Calculated properties

compound	space group	case	theory	remark	result
reduced-density amorphous InGaZnO₄ (ρ = 5.24 g cm⁻³)	-	O atom (bonded to 1 In, 1 Ga and 1 Zn; 2.96 Å from the defect) at interstitial H (charge -1; as H on metal; nearest metals Zn at 1.6 Å, Zn at 1.7 Å, In at 3.3 Å, Zn at 3.4 Å and Zn at 3.4 Å)	HSE06 on r2SCAN geometries	such values missed their lab check; a learned potential made the glass; usually not the lowest form at this charge	¹⁷O quadrupolar coupling constant C_Q 4.84 MHz
reaction AlH(CH3)2* → Al(CH3)2* + H* on Al-terminated θ-CuAl2(001) precovered with 15.7 Al per nm²	-	A = 1.46 nm²	harmonic transition-state theory on optB88-vdW//rev-vdW-DF2	the same calculation in rev-vdW-DF2 missed its lab check on clean surfaces' barriers; the surface itself rearranges	log10(kf/s⁻¹) at 200 °C 9.4; log10(kf/s⁻¹) at 300 °C 10.0; log10(kf/s⁻¹) at 400 °C 10.5; log10 of the backward rate constant in site⁻¹ s⁻¹ at 300 °C and unit coverages 10.8; reactive sticking coefficient at 300 °C (log10) 0.0
Si	-	niobium at an interstitial site, most favourable atomic arrangement for each defect charge	hybrid DFT (HSE06)	the spin is unsure	defect level E(+2/+1) − Ev, hydrostatic strain with ΔV/V₀ = -1.5% 0.194 eV; defect level E(+2/+1) − Ev, hydrostatic strain with ΔV/V₀ = +1.5% 0.240 eV; thermodynamic transition level +2/+1 above the valence band edge for -2% biaxial strain on (001), in the most stable defect orientation 0.065 eV; thermodynamic transition level +2/+1 above the valence band edge for +2% biaxial strain on (001), in the most stable defect orientation 0.069 eV; ε(+2/+1) − E_VBM for the lowest-energy orientation under [110] uniaxial stress at -1% strain 0.133 eV; ε(+2/+1) − E_VBM for the lowest-energy orientation under [110] uniaxial stress at +1% strain 0.185 eV
2H-MoSe2 (P63/mmc) with V on 3.12% of the Mo sites (5.0×10²⁰ cm⁻³)	-	bulk layered crystal, periodic array of neutral dopants, at the undoped r2SCAN+rVV10 lattice, no spin-orbit coupling	TASK on r2SCAN+rVV10 geometries	not checked against measurements; the mass is rough, as the band is strongly mixed	relative band velocity at EF (doped/undoped, with the dopant-array band-folding correction) 0.95
amorphous HfO₂ surface with an OH density of 6.7 nm⁻²	-	reaction Ru(tmm)(CO)3 → Ru(tmm)(CO)2* + CO (Ru(tmm)(CO)3 = tricarbonyl(trimethylenemethane)ruthenium) at a full inhibitor layer of aniline (bound by aniline + OH* → C6H6N* + H2O; 4.2 per nm²), less one molecule per cell,, supercell area of 1.19 nm²	rev-vdW-DF2//r2SCAN+rVV10	not checked against measurements; one patch of a glass that a learned potential made	overall reaction energy, separated reactants to separated products 1.85 eV
an N vacancy near the interface of Si4O5N2 on Si(001)	-	3.4 Å into the amorphous Si4O5N2 from interface 1, at a site bonded to 3 Si	DFT (r2SCAN)	one site in one model; the defect moves or rebonds away from this site; includes a wider rearrangement of the stack; the same calculation in HSE06 missed its lab check	disproportionation energy U_eff for 2 D^q → D^(q+1) + D^(q−1), q = 0 0.10 eV
polar orthorhombic (Pca21) Hf0.5Zr0.5O2 with Gd on 12.5% of the cation sites, Ge on 6.25% of the cation sites and compensating vacancies on 3.12% of the O sites	-	stress-free, one quasi-random Hf13Zr13Gd4Ge2O62 cell, single domain, axis 1 the long one and 3 along the polarization as counted from fluorite	DFT-PBEsol	not checked against measurements	elastic tensor component C44 60 GPa; elastic tensor component C55 50 GPa; elastic tensor component C66 85 GPa
the gas-phase ion-pair formation e⁻ + Ni(acac) → Ni⁺ + acac⁻ + e⁻	-	acac: acetylacetonato	ωB97M-V//ωB97X-D3(BJ)	not checked against measurements	thermodynamic threshold energy at 0 K 8.83 eV
neutral Au atom interacting with a neutral Hg atom in vacuum	-	lowest electronic state found, relative to the separated-atom limit	scalar-relativistic Hartree-Fock	not checked against measurements	interatomic potential energy U(r) at r = 1 Å 382.5 eV; interatomic potential energy U(r) at r = 1.1 Å 248.2 eV; interatomic potential energy U(r) at r = 1.2 Å 163.3 eV; interatomic potential energy U(r) at r = 1.3 Å 108.5 eV; interatomic potential energy U(r) at r = 1.4 Å 72.59 eV; interatomic potential energy U(r) at r = 1.5 Å 48.35 eV
gaseous MoHF4⁻	-	triplet, anion of: tetrafluorohydridomolybdenum	ωB97X-D3(BJ)	-	Hirshfeld charge of the molybdenum atom 0.61 e; Hirshfeld charge of the hydrogen atom -0.14 e; per-atom F Hirshfeld charge -0.37 e; Hirshfeld spin on Mo 1.70; Hirshfeld spin on H 0.02; Hirshfeld spin on each F 0.07
monoclinic (P21/c) HfO2 with Y on 12.5% of the cation sites and compensating vacancies on 3.12% of the O sites, with the dopants clustered on neighbouring sites	-	stress-free, Hf28Y4O62 cell	r2SCAN+rVV10	-	CN_eff(Y) 6.1; mean interatomic distance from Y to its bonded neighbors 2.229 Å; CN_eff(Hf) 6.6; mean interatomic distance from Hf to its bonded neighbors 2.124 Å; CN_eff(O) 3.4; mean interatomic distance from O to its bonded neighbors 2.134 Å
3-layer MoSe₂ nanosheet with AbA BaB AbA interlayer registry	-	site order: bottom to top, uppercase = anion	rev-vdW-DF2	not checked against measurements	lattice constant a (taken from the isolated layer and kept fixed) 3.294 Å; interlayer binding energy per interface 22.97 meV/Å²; electrostatic potential difference (vacuum above minus vacuum below) 0.0 mV; out-of-plane dipole moment per unit area P_2D (positive upward) 0.000 pC/m
free-standing Hf₀.₅Zr₀.₅O₂ slab (parent phase: tetragonal P42/nmc, orientation: (101), cation layers: 5)	-	3.6 x 3.6 x 5.2 Å reference cell for hkl, interleaved Hf and Zr planes, top and bottom surfaces each with 3 HCl adsorbed per 45 Å² cell	one-shot HSE06 on r2SCAN+rVV10 orbitals and geometries	not checked against measurements; it may have no barrier to the lower form; sensitive to the arrangement of H; only metastable	ionisation energy minus that of the adsorbate-free film (taken from the bulk valence band edge, mean of both sides) 1.10 eV
MoHCp adsorbed on Mo(321)	-	-	rev-vdW-DF2	-	net QTAIM charge on the adsorbate -1.32 e; work function change upon adsorption at one adsorbate per 1.11 nm² -0.37 eV; largest harmonic frequency of the adsorbed species 3070 1/cm
α-Al₂O₃	#167	substitutional palladium impurity at the aluminum site, charge state +1, free-carrier scattering neglected, defect concentration 1 × 10²⁰ cm⁻³, T = 300 K, RTA	r2SCAN + T-matrix and Boltzmann transport	this method missed its lab check on dopants that give free carriers; the defect's scattering is probably a little low	frequency at which the cumulative κL reaches 50% of its total 4.2 THz; phonon mean free path at 50% cumulative thermal conductivity 48 nm
α-cristobalite SiO₂(101) slab terminated by 4.9 single Si–OH groups per nm² of surface	-	etch step (*O)2SiF2 + PF3(g) → (*O)SiF3 + *OPF2 (PF3 breaking the Si-O back bond; once the site has reacted with 1 HF), in-plane cell area of 1.63 nm²	transition-state theory on r2SCAN+rVV10	this method missed its lab check on barriers	log10 reaction rate (s⁻¹ per free site, from gas, 1 Torr, 25 °C) -27.4; log10 reaction rate (s⁻¹ per free site, from gas, 1 Torr, 250 °C) -15.6; log10 reaction rate (s⁻¹ per free site, from gas, 1 Torr, 600 °C) -9.2; log₁₀[k(25 °C)/s⁻¹] for reaction from the adsorbed complex -21.4; log₁₀[k(250 °C)/s⁻¹] for reaction from the adsorbed complex -7.8; log₁₀[k(600 °C)/s⁻¹] for reaction from the adsorbed complex -0.6
Cl-decorated Σ9 (221)[1-10] symmetric tilt grain boundary in fcc Rh	-	replacing Rh, 4.62 solute atoms per nm²	DFT (r2SCAN)	the solute changed the boundary's structure	closest Cl-Rh approach 2.27 Å; shortest Cl-Cl contact 2.69 Å; Bader partial charge on the Cl solute -0.40 e; extra boundary-normal displacement of the grains compared with the clean boundary (positive = expansion) 0.01 Å
amorphous Ga-Zn oxide (Ga:Zn = 1:2)	-	O atom (bonded to 2 Ga and 1 Zn; 3.27 Å from the defect) at an O vacancy (charge 0; the missing O was bonded to 1 Ga and 2 Zn; nearest metals Zn at 1.4 Å, Ga at 1.5 Å, Zn at 2.2 Å, Ga at 3.2 Å and Ga at 3.5 Å)	HSE06 on r2SCAN geometries	such values missed their lab check; a learned potential made the glass; the sign means little, as η is near 1	¹⁷O quadrupolar coupling constant C_Q 5.06 MHz
one added water molecule (whole or as two hydroxyls) in amorphous In-Ga-Zn oxide (In:Ga:Zn = 3:2:1)	-	mean over sites beside voids	DD-PBE0	a learned potential made the glass; not checked against measurements, and a related check on crystals missed	E(2 OH) − E(intact molecule) -0.52 eV
(111)Ge/GeO₂ structure	-	model's 14 Ge atoms bonded to three Ge and one O in the Ge in a stack	PBEsol on HSE06 geometries	atoms' shifts narrowly missed their lab check; one small model of the interface	average Ge 2p binding-energy shift in the initial-state approximation, referenced to the mean of the interior Ge atoms 0.08 eV; minimum Ge 2p binding-energy shift in the initial-state approximation, referenced to the mean line inside the germanium -0.03 eV; max initial-state ΔEB(Ge 2p) relative to the mean EB inside the Ge 0.24 eV
the gas-phase reaction NiCl2(OH2) → NiCl2 + H2O	-	-	PBE0-D3(BJ)	-	initial-state Ni-O bond length for the ligand that is lost 2.021 Å; total Wiberg-Mayer bond index to the leaving ligand 0.23; relaxed force constant of the cleaved bond, before cleavage 103 N/m; net charge on the dissociating ligand in the undissociated reactant from Bader analysis 0.08 e; De (frozen fragment geometries) 92 kJ mol⁻¹
In-Ga-Zn oxide (amorphous, 1:2:1 metal atomic ratio)	-	In atom (bonded to 6 O; to 5 O without the defect; 3.87 Å from the defect) at an O vacancy (charge +2; the missing O was bonded to 2 In and 1 Ga; nearest metals Ga at 2.0 Å, In at 2.0 Å, In at 2.9 Å, In at 3.4 Å and Ga at 3.5 Å)	HSE06 on r2SCAN geometries	such values missed their lab check, which had only other elements; a learned potential made the glass; includes a lasting rearrangement of the glass	quadrupole coupling constant C_Q of ¹¹⁵In 211 MHz
O-deficient t-ZrO₂ (P42/nmc) with 1.56% of O sites vacant and uncompensated	-	Zr₃₂O₆₃ supercell in its lowest-energy orientation, clamped to the 0% biaxially strained (001) plane of the polar phase	r2SCAN+rVV10	this method missed its lab check	mean static relative permittivity at constant strain 51.9; strain-clamped static relative permittivity normal to the film, fourfold axis perpendicular to the film normal 69.4; smallest eigenvalue of the static εr tensor at zero strain change 18.0; intermediate principal static κ at fixed strain 67.9; highest principal static k value at fixed strain 69.8
the gas-phase dissociative electron attachment e⁻ + ZrH(NHMe)3 → Zr(NHMe)3⁻ + H	-	-	ωB97M-V//ωB97X-D3(BJ)	not checked against measurements	thermodynamic threshold energy at 0 K 3.12 eV
Sc-terminated ScSi(010) slab with one B atom substituted for Sc in its uppermost atomic plane	-	axes c < a < b, B relaxes off the site	rev-vdW-DF2	this method missed its lab check on pure metals	E_subst for B replacing Sc, with μ(B) = E(BH₃, gas) − (3/2)E(H₂, gas) and μ(Sc) = E(solid Sc) per atom 2.30 eV
amorphous In-Ga-Zn oxide (In:Ga:Zn = 4:2:3)	-	In atom (bonded to 6 O; 3.41 Å from the defect) at an O vacancy holding one H (charge +1; as H on metal; the missing O was bonded to 2 In and 1 Ga; nearest metals Ga at 1.6 Å, In at 2.1 Å, In at 2.9 Å, In at 3.1 Å and Ga at 3.2 Å)	HSE06 on r2SCAN geometries	such values missed their lab check, which had only other elements; a learned potential made the glass	quadrupole coupling constant C_Q of ¹¹⁵In 118 MHz
gaseous VH3	-	name: vanadium trihydride	ωB97M-V//ωB97X-D3(BJ)	spin-contaminated	V 3d component of the MO emptied upon vertical ionization 98 %; rms radius of the orbital vacated by ionization without geometry relaxation 0.8 Å
InF₃ (01-12)	-	reaction InBr* + F* + SiBr4(g) → InBr2* + SiFBr3(g) at a top In atom (originally bonded to 6 F), cell area 1.17 nm²	ωB97M-V//r2SCAN+rVV10	not checked against measurements; a state may be metastable	energy change on ligand uptake -0.61 eV
TiN (100), bare	-	reaction MoCl5 → MoCl5* (between the inhibitors) at a full inhibitor layer of benzotriazole (bound by benzotriazole → C6H4N3* + ½ H2; 5.0 per nm²), less one molecule per cell,, at a gas pressure of 10 Pa, in a 1.78 nm² simulation cell	transition-state theory on r2SCAN+rVV10	not checked against measurements; from a constrained structure, not a true saddle; the top may be a constrained point on the way into the layer; with estimated vibrations	log10 kr (reverse reaction, kr in s⁻¹) at 400 °C -2.0
V_N near the interface of coherently strained Al₀.₂₅Ga₀.₇₅N on GaN(0001)	-	3.5 Å deep in Al₀.₂₅Ga₀.₇₅N, from interface 1 (Ga-polar (0001) GaN against Al₀.₂₅Ga₀.₇₅N), coordinated by 1 Al and 3 Ga	hybrid DFT (HSE06)	one site in one model; one charge is only metastable; this method missed its lab check	vertical transition level relative to the valence band maximum of GaN, q = 0 → -1 3.94 eV; reorganisation energy released in charge state -1 after vertical charge transition from 0 0.55 eV; vertical transition level relative to the valence band maximum of GaN, q = -1 → 0 2.63 eV; reorganisation energy released in charge state 0 after vertical charge transition from -1 0.76 eV; 1D configuration coordinate offset ΔQ, charge states 0/-1 2.8 amu^½ Å
F impurity replacing O at the 180° DW on (010) in the polar o-phase (Pca2_1) of Hf₀.₅Zr₀.₅O₂	-	tetragonal distortion in phase across the boundary, polar layers not offset, cation planes alternating along the c axis, net charge +1, defect at nonpolar parent coordinates (0.25, 0.75, 0.25), O site of coordination number 3, 53 Å² of boundary per defect, boundary motion with O confined to its cation tetrahedron	PBEsol on r2SCAN+rVV10 geometries	not checked against measurements	energy barrier for moving the defect-free domain wall over the same wall area 0.127 eV
thermal ALD of CoAl on Al/Co-terminated CoAl(110) from Co(iPr-dad)2, then AlI3, then H2	-	doses: 10 Pa for 2 s then 100 Pa for 10 s then 100 Pa for 10 s, with 5 s purges, iPr-dad: 1,4-diisopropyl-1,4-diazabutadiene	a mean-field microkinetic model on rev-vdW-DF2 (worse than guessing on published processes)	this model missed its lab check; the model has no sink for the precursor's carbon, so any that stays limits growth; by-products leave only because the model's crowding weakens their binding; self-limited growth, with solid AlN favoured	net growth per cycle (GPC) of Al at 300 °C 0.20 atoms/nm²; net growth per cycle (GPC) of Co at 300 °C 0.20 atoms/nm²